First-principles data

## LaIn3 (space group Pm-3m, No. 221), (110)-oriented surface
DFT-r2SCAN results
surface energy: 0.86 J m⁻²

## W9As (space group P4/nmm)
DFT-r2SCAN results
V/N: 16.4 Å³/atom

## HfTi4N5 (space group R-3m)
DFT-r2SCAN results
enthalpy of formation: -1.91 eV atom⁻¹

## Mg2PN3 (space group Cc), (001) surface
DFT-r2SCAN results
remark: may be polar
surface energy: 2.10 J m⁻²

## zirconium (space group I4/mcm, No. 140)
DFT-r2SCAN results
net magnetic moment μ: 0.00 Bohr magnetons per atom

## ErAl3Ge3 (space group R-3), (11-26) surface
DFT-r2SCAN results
workfunction: 3.59 eV

## copper indium diselenide (space group Pna2_1, No. 33)
r²SCAN+rVV10 results
incompressibility: 64 GPa
experiment: CuInSe2 (chalcopyrite, I-42d): bulk modulus = 62 GPa

## Tb4Zr2N5 (space group P3m1, No. 156), (0001)-oriented surface
DFT-r2SCAN results
surface energy: 1.14 J m⁻²

## NaBeN (space group Cmce, No. 64)
DFT-r2SCAN results
calculated bandgap: 1.71 eV

## Zr4V2W3Re3 (space group R-3m), (11-20) surface
DFT-r2SCAN results
surface energy: 3.11 J m⁻²

## MgMo5Zn4Al10 (space group I4/m)
DFT-r2SCAN results
V/N: 14.8 Å³/atom

## La2Bi (space group I4/mmm, No. 139)
r²SCAN+rVV10 results
ρ_calc: 7.96 g cm⁻³
energy of cohesion: 4.60 eV atom⁻¹
density of states at the Fermi level: 0.787 per eV per atom

## CaEu4C3P2 (space group Pnma)
DFT-r2SCAN results
V/N: 20.5 Å³/atom

## CuAl2PN4 (space group I-4, No. 82)
r²SCAN+rVV10 results
incompressibility: 226 GPa

## Sr3TeSe2 (space group Immm, No. 71)
DFT-HSE06 results
calculated smallest direct band-gap energy Eg,dir: 3.12 eV
calculated SOC-corrected band gap: 2.49 eV

## Mn3Ge2O10 (space group C2/m, No. 12)
DFT-r2SCAN results
enthalpy of formation: -1.88 eV atom⁻¹

## KThMg2P2N (space group P4/nmm)
DFT-HSE06 results
calculated smallest direct band-gap energy Eg,dir: 2.10 eV

## Ge3Te2Se (space group P-3m1, No. 164)
r²SCAN+rVV10 results
ρ_calc: 6.21 g cm⁻³
energy relative to competing phases: 64 meV per atom
energy of cohesion: 3.38 eV atom⁻¹

## SrMg2N2 (space group P-3m1, No. 164)
DFT-HSE06 results
calculated smallest direct band-gap energy Eg,dir: 2.97 eV

## Fe4GeAs3Te4 (space group P1, No. 1), (100)-oriented surface, slab: large
RPBE results
ΔE_ads(COOH) at the RPBE level: 0.18 eV
ΔE_ads(HCOO) at the RPBE level: -0.23 eV
E_ads(COOH) − E_ads(HCOO) (RPBE): 0.41 eV

## Zr5AgGa3 (space group P6_3/mcm, No. 193), (11-22)-oriented surface
DFT-r2SCAN results
surface energy: 1.67 J m⁻²

## AcInO3 (space group Pnma)
DFT-r2SCAN results
V/N: 14.7 Å³/atom

## Mg2Zr3Zn2 (space group I4/mmm, No. 139), (001)-oriented surface
RPBE results
Cl adsorption energy (RPBE): -1.87 eV
ΔE_ads(OH) at the RPBE level: -1.19 eV
relative adsorption energy Ead(Cl) − Ead(OH) at the RPBE level: -0.68 eV

## Cs24Sn7As2Te22Se (space group P1, No. 1), spin-unpolarized
HSEsol results
ρ_calc: 4.63 g cm⁻³